{"formula": "Sc₂Ti₂O₇ (scandium titanium oxide)", "sg": "Fd3̄m", "xc": "r²SCAN", "formation energy [eV/atom]": -3.48}
{"formula": "Zn3S2Cl2", "sg": "Cm", "xc": "r²SCAN", "formation energy [eV/atom]": -1.09}